First-principles data

Formula	Space group	Method	Largest atomic moment [μB]	Magnetisation [T]	Lead of parallel spins over the best other order [meV per magnetic atom]
Cu₂Au₂O₃	I4₁/amd	r2SCAN+rVV10	0.59	0.00	-36.4